SrCa2SbN (space group P4/mmm)
functional: r2SCAN+SOC
remark: The undoped crystal's own electrons and holes change the coefficient by 10 μV/K or more up to 10¹⁸ per cm³ at 600 K and up to 10¹⁹ at 900 K, and the second set's often at heavier doping and lower temperature too. Those values hang on the gap, and on giving electrons and holes the same relaxation time. r2SCAN usually makes a gap too narrow. HSE06 gives these bands a gap of 0.87 eV
undoped Seebeck coefficient (300 K): -38 μV/K
undoped Seebeck coefficient (600 K): -55 μV/K
undoped Seebeck coefficient (900 K): -59 μV/K

AlB2-type titanium diboride (space group P6/mmm, no. 191)
functional: r2SCAN+SOC
remark: The undoped crystal's own electrons and holes change the coefficient by 10 μV/K or more up to 10²¹ per cm³ at 300 K, up to 10²¹ at 600 K and up to 10²¹ at 900 K, and the second set's often at heavier doping and lower temperature too. Those values, of which some even have their sign reversed, hang on the overlap, and on giving electrons and holes the same relaxation time. r2SCAN can close a real gap
undoped Seebeck coefficient (300 K): -18 μV/K
undoped Seebeck coefficient (600 K): -35 μV/K
undoped Seebeck coefficient (900 K): -46 μV/K

Mg2Ga2Se5 (space group P-3m1)
functional: HSE06+SOC
undoped Seebeck coefficient (a, 900 K): -548 μV/K
undoped Seebeck coefficient (c, 900 K): -739 μV/K

ZrCuSiAs-type LaZnAsO
functional: r2SCAN+SOC
remark: The undoped crystal's own electrons and holes change the coefficient by 10 μV/K or more up to 10¹⁸ per cm³ at 900 K, and the second set's often at heavier doping and lower temperature too. Those values hang on the gap, and on giving electrons and holes the same relaxation time. r2SCAN usually makes a gap too narrow. HSE06 gives these bands a gap of 1.21 eV
undoped Seebeck coefficient (a, 600 K): -262 μV/K
undoped Seebeck coefficient (a, 900 K): -174 μV/K
undoped Seebeck coefficient (c, 600 K): -298 μV/K
undoped Seebeck coefficient (c, 900 K): -215 μV/K

CdZnTeSe (space group Cc, no. 9)
functional: HSE06+SOC
undoped Seebeck coefficient (best conducting, 900 K): -539 μV/K
undoped Seebeck coefficient (second, 900 K): -648 μV/K
undoped Seebeck coefficient (third, 900 K): -693 μV/K

InSbS (space group Cm, no. 8)
functional: HSE06+SOC
undoped Seebeck coefficient (600 K): -372 μV/K
undoped Seebeck coefficient (900 K): -256 μV/K

Ca2Sb2O2Se3 (space group C2/m, no. 12)
functional: HSE06+SOC
undoped Seebeck coefficient (third, 300 K): 234 μV/K
undoped Seebeck coefficient (third, 600 K): 131 μV/K
undoped Seebeck coefficient (third, 900 K): 118 μV/K

iron disilicide (space group Cmce, no. 64)
functional: r2SCAN+SOC
remark: The undoped crystal's own electrons and holes change the coefficient by 10 μV/K or more up to 10¹⁹ per cm³ at 900 K, and the second set's often at heavier doping and lower temperature too. Those values hang on the gap, and on giving electrons and holes the same relaxation time. HSE06 gives these bands a gap of 1.60 eV
undoped Seebeck coefficient (a, 600 K): 678 μV/K
undoped Seebeck coefficient (a, 900 K): 385 μV/K
undoped Seebeck coefficient (b, 600 K): 455 μV/K
undoped Seebeck coefficient (b, 900 K): 202 μV/K
undoped Seebeck coefficient (c, 600 K): 479 μV/K
undoped Seebeck coefficient (c, 900 K): 198 μV/K